Simulation summary

bare (100) face of Si with tilted dimers in p(2×2) periodicity, one impact of a neutral 25 eV C atom, at normal incidence, lateral offsets 1.79 Å from Si at the top and 0.84 Å from Si 1.4 Å down from the top, surface at 0 K | r2SCAN molecular dynamics (remark: one trajectory, not a mean) | total kinetic energy of the atoms remaining at the end of the 294 fs trajectory: 7.70 eV | increase in potential energy at the end of the 294 fs run: 12.00 eV | energy extracted by the damping forces emulating the rest of the solid over the whole 294 fs run: 5.04 eV